DFT results

MACE-MPA-0+D3(BJ) (machine-learned potential) predicts that a neutral Cd vacancy in CdZnSn2O6 (R3) (40-atom cell, from the pure elements) has a ΔE_f of 4.50 eV.

WC gives the (0001) surface of Bi2CaMg2 (P-3m1) (15.2 Å film) (remark: doubtful: it includes the strain energy of another functional's geometry) a surface energy σ of 0.55 J m-2.

DFT-PBEsol predicts that RuMoIr2Si8 (P2/m) has an enthalpy of formation of -0.33 eV per atom.

WC gives the (100) surface of Al5Co2 (C2/m) (8.4 Å film) a N(E) within ~0.2 eV of E_F of 0.422 states/eV per atom.

DFT-PBEsol predicts that the (010) surface of GeO4Sn (Cmmm) (6.6 Å film) has an ionisation energy of 7.72 eV.

SevenNet-l3i5 (machine-learned potential) gives Na4MgCdCl8 (P2/m) a bulk elastic modulus of 24 GPa.

PET-OMat-S (machine-learned potential) gives the neutral Mg vacancy in Mg2O12PbS3 (P63/m) (36-atom cell, from the pure elements) a ΔE_f of 8.11 eV.

PET-MAD-S 1.6 (machine-learned potential) gives the (010) surface of AsGaIn2Sb2 (Imm2) (5.7 Å film) a surface energy σ of 0.28 J m-2.

r2SCAN+rVV10 predicts that a neutral W-on-Te antisite in NbWS2Te2 (P-6m2) (24-atom cell) has a N(E) within ~0.4 eV of E_F of 0.323 states/eV per atom.

DFT-r2SCAN gives the (010) surface of O3ScY (P21/m) (7.5 Å film) an avg. NN distance r_NN of 2.069 angstrom, a film thickness (nucleus to nucleus) of 5.853 angstrom and a min. internuclear distance of 1.952 angstrom.

DFT-PBE predicts that a Cd substitutional on In in AlInPSb (P3m1) (1 in 9) has a ΔE_sub of -0.03 eV.

DFT-r2SCAN gives HfNb3O8 (Immm) a N(E) within ~0.4 eV of E_F of 0.282 states/eV per atom.

PBE+D3(BJ) gives Ga2InSSe2 (Cm) an average layer-to-layer distance of 8.016 angstrom.

DFT (LDA) gives the (001) surface of CoSSb (P213) (5.8 Å film) (remark: doubtful: the gap is so narrow that the bands may be crossed or inverted) a computed VBM–CBM gap of 0.04 eV. As measured, bulk CoSSb (Pbca) has a band gap of 0.69 eV (thermal gap from high-temperature resistivity, Arrhenius fit of resistivity).

DFT (LDA) gives a neutral W vacancy in a sheet of NbWS3Se (36-atom cell) a N(E) within ~0.4 eV of E_F of 0.485 states/eV per atom.

DFT-r2SCAN predicts that a Mo substitutional on W in GeSiTiW (Pmm2) (1 in 8) has a ΔE_sub of -0.49 eV.